First-principles data

[VASP (PBEsol, Makov-Payne)] defect complex of a threefold-coordinated vacancy and an adjacent scandium impurity in HfO2 at Δμ(O) = −4 eV: defect relaxation energy for the first captured electron = 1.04 eV, optical trap depth of the first electron = 2.15 eV, binding energy = 0.920 eV